Calculations on Rb2Hg2SnI4 (I4/mmm, #139) with HSE06 yield an enthalpy of formation of -0.9 eV/atom.
With LDA, we obtain for MoGeSi (P4/mmm, #123) a computed band gap Eg of 0.0 eV.
Calculations on the (11-20) surface of CsPdO6I (P312, #149) (t_film = 7.7 Å) with HSE06 yield an electron affinity of 5.2 eV.
Calculations on FeCo5Pt6 (P4/mmm, #123) with HSE06 (remark: doubtful: the cell isn't fully relaxed) yield a density of states N(E) averaged over approximately EF ± 0.4 eV of 0.292 states/eV per atom, a spin polarization near EF of -36.08 % and a maximum local spin moment of 3.574 Bohr magnetons.
Calculations on the point defect N_C (next to 2 Ge and 2 Si) in Ge3Si7C2 (Cm, #8) (1 in every 6 substituted) with PET-OMat-S (machine-learned potential) yield a substitutional energy of -0.6 eV.
With r2SCAN, we obtain for Ag4SnSe5 (I4/m, #87) a density of states N(E) averaged over approximately EF ± 0.4 eV of 0.419 states/eV per atom.
Calculations on a (110) film of PdNi2Zn3 (about 8 Å thick, with Cu for the outermost Ni) with HSE06 (remark: doubtful) yield a density of states N(E) averaged over approximately EF ± 0.2 eV of 0.283 states/eV per atom.
Calculations on Sr2SiGeH12 (R-3m, #166) with HSE06 yield a cell volume per atom of 10 A^3/atom.